Computed values

SiGe(100) (space group Pmna) (6.0 Å thick hydrogen-passivated film) was studied in DFT (PBE), where its surface energy relative to the bulk and H2 molecules equals 0.225 J/m².

3C-carborundum(110) (space group F-43m) (6.2 Å thick hydrogen-passivated film) was studied in optB88-vdW (remark: doubtful: it includes the strain energy of another functional's geometry), where its surface energy relative to the bulk and H2 molecules equals 0.034 J/m².

germanium(001) (10.1 Å thick hydrogen-passivated film) was studied in DFT-LDA (remark: doubtful: it includes the strain energy of another functional's geometry), where its surface energy relative to the bulk and H2 molecules equals 0.370 J/m².

Within r2SCAN meta-GGA, SnSi3(100) (space group Pmma) (5.9 Å thick hydrogen-passivated film) (remark: doubtful: it includes the strain energy of another functional's geometry) is found to have a surface energy relative to the bulk and H2 molecules of 0.123 J/m².

Within DFT-LDA, SnSiGe2(11-20) (space group R3m) (6.3 Å thick hydrogen-passivated film) (remark: doubtful: it includes the strain energy of another functional's geometry) is found to have a surface energy relative to the bulk and H2 molecules of 0.112 J/m².

The (10-10) surface of lonsdaleite (C) (space group P63/mmc) (6.5 Å film, hydrogen-capped) was studied in DFT (PBEsol), where its surface energy relative to the bulk and H2 molecules equals -0.645 J/m².

The (11-20) surface of SnGe (space group P3m1) (6.5 Å film, hydrogen-capped) was studied in DFT-LDA (remark: doubtful: it includes the strain energy of another functional's geometry), where its surface energy relative to the bulk and H2 molecules equals 0.299 J/m².

lonsdaleite elemental silicon(11-20) (3.8 Å thick hydrogen-passivated film) was studied in DFT (PBEsol), where its surface energy relative to the bulk and H2 molecules equals 0.188 J/m².